DFT results

Compound; Space group; System; Functional; Theoretical VBM–CBM gap [eV]
monoclinic Ti₂W; P2₁/m; -; TM; 0.00
monoclinic Ni₅Si; C2/m; -; r2SCAN-L; 0.00
tetragonal TiNiSi₂(101) surface; P4/nmm; 9.8 Å thick layer; vdW-DF3-opt1; 0.00
Co₂PtAl₃; -; (110) slab, thickness: approx. 8 Å, indexing: ordered cell, substitution: Si for outermost Al; DFT-r2SCAN; 0.00